| crystal | system | theory | Bader effective charge of molybdenum in the ground state [e] | Q_Bader of Mo (final state, incl. core-hole charge) [e] |
|---|---|---|---|---|
| adsorbate-free Mo(110) | surface Mo atom (bonded to 10 Mo, and to 2 C of the adsorbate; 0.2 Å above the adsorbate-free surface's top heavy atom) beside intact adsorbed pyrrole, adsorbed at a surface density of 0.89 × 10¹⁴ per cm² | r2SCAN on r2SCAN+rVV10 geometries | 0.23 | -0.21 |